Simulation summary

Crystal	System	Theory	Remark	Result
amorphous In-Ga-O with In:Ga = 1:5	Ga atom (bonded to 4 O; 3.60 Å from the defect) at interstitial H (charge -1; as H on metal; nearest metals Ga at 1.7 Å, In at 1.8 Å, Ga at 2.3 Å, In at 2.8 Å and Ga at 3.6 Å)	r²SCAN	such values missed their lab check; a learned potential made the glass; usually not the lowest form at this charge; the sign means little, as η is near 1	quadrupole coupling C_Q of ⁷¹Ga 21.1 MHz; field-gradient asymmetry η 0.93
amorphous In-Ga oxide (In:Ga = 1:2)	Ga atom (bonded to 4 O; 2.87 Å from the defect) at an O vacancy holding one H (charge -1; as H on metal; the missing O was bonded to 3 Ga; nearest metals Ga at 1.6 Å, In at 2.2 Å, Ga at 2.3 Å, Ga at 2.9 Å and Ga at 3.4 Å)	r²SCAN	such values missed their lab check; a learned potential made the glass; metals trap two of the electrons, and in HSE06 such forms are almost never as stable as charge +1; the sign means little, as η is near 1	quadrupole coupling C_Q of ⁷¹Ga -14.8 MHz; field-gradient asymmetry η 0.99
amorphous Ga2O3	Ga atom (bonded to 4 O at 1.84 to 1.93 Å), defect-free, quenched sample 5	r²SCAN	such values missed their lab check; a learned potential made the glass	quadrupole coupling C_Q of ⁷¹Ga -16.1 MHz; field-gradient asymmetry η 0.71
In-Ga-Zn oxide (amorphous, 2:1:2 metal atomic ratio)	Ga atom (bonded to 4 O; to 5 O without the defect; 3.29 Å from the defect) at interstitial H (charge -1; as a hydroxyl; nearest metals Zn at 2.3 Å, Zn at 2.4 Å, In at 2.4 Å, Zn at 2.5 Å and Ga at 3.3 Å)	r²SCAN	such values missed their lab check; a learned potential made the glass; it may ionize in a larger cell; metals trap two of the electrons, and in HSE06 such forms are almost never as stable as charge +1	quadrupole coupling C_Q of ⁷¹Ga 12.2 MHz; field-gradient asymmetry η 0.33
In-Ga-Zn oxide (amorphous, 1:2:1 metal atomic ratio)	Ga atom (bonded to 4 O; 3.27 Å from the defect) at interstitial H (charge -1; as a hydroxyl; nearest metals In at 2.6 Å, In at 2.6 Å, Ga at 2.7 Å, Ga at 2.8 Å and Ga at 3.0 Å)	LAK on r²SCAN geometries	such values missed their lab check; a learned potential made the glass; metals trap two of the electrons, and in HSE06 such forms are almost never as stable as charge +1; includes a lasting rearrangement of the glass; the sign means little, as η is near 1	quadrupole coupling C_Q of ⁷¹Ga 18.1 MHz
amorphous In-Ga-Zn oxide (In:Ga:Zn = 2:3:1)	Ga atom (bonded to 4 O; 2.70 Å from the defect) at an O vacancy (charge 0; the missing O was bonded to 2 In, 1 Ga and 1 Zn; nearest metals Zn at 1.4 Å, In at 1.8 Å, In at 2.3 Å, Ga at 2.7 Å and Ga at 3.8 Å)	LAK on r²SCAN geometries	such values missed their lab check; a learned potential made the glass	quadrupole coupling C_Q of ⁷¹Ga 14.1 MHz
In-Ga-Zn oxide (amorphous, 1:4:1 metal atomic ratio)	Ga atom (bonded to 4 O and 1 H; to 4 O without the defect; 2.16 Å from the defect) at interstitial H (charge -1; as H on metal; nearest metals Ga at 1.8 Å, In at 1.9 Å, Ga at 2.2 Å, Ga at 3.2 Å and Ga at 3.3 Å)	LAK on r²SCAN geometries	such values missed their lab check; a learned potential made the glass; usually not the lowest form at this charge; includes a lasting rearrangement of the glass	quadrupole coupling C_Q of ⁷¹Ga -11.0 MHz
amorphous Ga-Zn-O with Ga:Zn = 5:1	Ga atom (neighbours O at 1.87, 1.92, 1.96 and 1.97 Å; H at 1.69 Å; nearest metal Zn at 2.77 Å; 1.69 Å from the defect) at an O vacancy holding two H (charge 0; as two H on metals; the missing O was bonded to 3 Ga; nearest metals Ga at 1.8 Å, Ga at 2.1 Å, Ga at 2.2 Å, Ga at 3.1 Å and Zn at 3.4 Å)	LAK on r²SCAN geometries	such values missed their lab check; a learned potential made the glass	quadrupole coupling C_Q of ⁷¹Ga 16.3 MHz; field-gradient asymmetry η 0.48
amorphous Ga-Zn-O with Ga:Zn = 2:1	Ga atom (bonded to 5 O; 3.46 Å from the defect) at an O vacancy holding two H (charge 0; as two H on metals; the missing O was bonded to 2 Ga and 2 Zn; nearest metals Zn at 1.7 Å, Ga at 2.0 Å, Ga at 2.2 Å, Zn at 2.4 Å and Zn at 3.5 Å)	r²SCAN	such values missed their lab check; a learned potential made the glass	quadrupole coupling C_Q of ⁷¹Ga -7.9 MHz; field-gradient asymmetry η 0.46
amorphous Ga-Zn-O with Ga:Zn = 1:1	Ga atom (bonded to 4 O at 1.81 to 1.87 Å), defect-free, quenched sample 7	HSE06 on r²SCAN geometries	such values missed their lab check; a learned potential made the glass	quadrupole coupling C_Q of ⁷¹Ga 17.4 MHz
amorphous Ga-Zn-O with Ga:Zn = 1:2	Ga atom (bonded to 5 O; 3.55 Å from the defect) at an O vacancy holding one H (charge -1; as H on metal; the missing O was bonded to 1 Ga and 2 Zn; nearest metals Zn at 1.3 Å, Zn at 2.0 Å, Ga at 2.7 Å, Ga at 3.2 Å and Ga at 3.4 Å)	LAK on r²SCAN geometries	such values missed their lab check; a learned potential made the glass; metals trap two of the electrons, and in HSE06 such forms are almost never as stable as charge +1	quadrupole coupling C_Q of ⁷¹Ga 8.1 MHz
amorphous In-Ga-Zn oxide (In:Ga:Zn = 1:1:4)	Ga atom (with a share of the trapped electrons; neighbours O at 1.91, 1.93 and 1.95 Å; nearest metal Zn at 2.52 Å; 2.56 Å from the defect) at interstitial H (charge -1; as a hydroxyl; nearest metals Zn at 2.4 Å, Ga at 2.6 Å, Zn at 2.6 Å, Ga at 2.7 Å and Zn at 2.8 Å)	r²SCAN	such values missed their lab check; a learned potential made the glass; the structure isn't a minimum in HSE06; it may ionize in a larger cell; metals trap two of the electrons, and in HSE06 such forms are almost never as stable as charge +1; includes a lasting rearrangement of the glass	quadrupole coupling C_Q of ⁷¹Ga -26.5 MHz; field-gradient asymmetry η 0.47